Computed values

| compound | symmetry | case | theory | remark | ⁸⁹Y hyperfine A-tensor eigenvalue of smallest magnitude [MHz] | ⁸⁹Y principal hyperfine coupling constant (intermediate in magnitude) [MHz] | ⁸⁹Y principal hyperfine coupling constant (largest in magnitude) [MHz] |
|---|---|---|---|---|---|---|---|
| monoclinic HfO2 | P2_1/c | yttrium incorporated on the hafnium sublattice complexed with aluminum incorporated on the hafnium sublattice, charge -1, spin 1/2, about C1 symmetry, nucleus: Y with 7 O at 2.14 to 2.53 Å, part of the defect, 2.53 Å from the atom with the most spin | HSE06 | this charge is never the stable one; the isotropic part lacks core polarization | -7.60 | -7.64 | -13.9 |
| rutile SnO2 | P42/mnm | Y on Sn's site, charge 0, spin 1/2, about Cs symmetry, nucleus: Y with 6 O at 2.13 to 2.38 Å, part of the defect, 2.38 Å from the atom with the most spin | HSE06 | the isotropic part lacks core polarization | 3.98 | 4.27 | 4.72 |
| ordered Hf0.5Zr0.5O2 | Pc | yttrium incorporated on the zirconium sublattice complexed with carbon incorporated on the oxygen sublattice, polar orthorhombic phase, Hf and Zr in alternate (001) planes, charge +2, spin 1/2, on the O site with 2 Hf and 2 Zr at a mean 2.19 Å, about C1 symmetry, nucleus: Y with 7 O at 2.11 to 2.82 Å, part of the defect, 3.3 Å from the atom with the most spin | HSE06 | the isotropic part lacks core polarization | 0.30 | 0.46 | 0.52 |
| cubic Y2O3 | Ia-3 | Hf on Y's site, charge 0, spin 1/2, on the Y site with 6 O at a mean 2.28 Å, about C1 symmetry, nucleus: Y with 6 O at 2.24 to 2.38 Å, 3.82 Å from the atom with the most spin | HSE06 | hardly checked against measurements for such a metal; the orbital term is left out, and may be large; the isotropic part lacks core polarization | -27.0 | -28.3 | -37.5 |